## Na2CsNbO4 (space group I-42m)
MACE-MPA-0 (machine-learned potential) results
B<sub>0</sub>: 35 GPa

## monoclinic Rh<sub>2</sub>Co<sub>3</sub>Ni (space group C2/m), +2% uniaxial strain along [001]
SevenNet-l3i5 (machine-learned potential) results
cell volume per atom: 12.2 Å3/atom

## rhombohedral SrFeF<sub>6</sub> (space group R-3)
r2SCAN results
formation energy: -2.96 eV/atom

## V4N3 (space group I4/mmm), on the lattice of Nb4N3
HSE06 results
density of states within about 0.2 eV of the Fermi energy: 0.617 states/eV per atom

## hexagonal CsNaSe (space group P-6m2)
PBEsol results
B<sub>0</sub>: 18 GPa

## monoclinic Cs<sub>3</sub>LaSc<sub>2</sub>S<sub>6</sub> (space group Cm)
r2SCAN results
cell volume per atom: 28.2 Å3/atom

## hexagonal NiO<sub>2</sub> (space group P6<sub>3</sub>mc), +1.5% biaxial strain in the (0001) plane, other dimensions held
vdW-DF-cx results
remark: doubtful: it relaxed to a cell whose proportions differ from the given one's by over 8%
lowest optical phonon frequency at Γ (imaginary shown as negative): 25.84 cm-1

## AgSc3As2Se2 (space group P-4m2)
rMS-RPBEl results
cell volume per atom: 28.8 Å3/atom